DFT results

Tl2SeBr6 (I4/m) by HSE06 hybrid DFT => theoretical minimum direct band gap 2.929 eV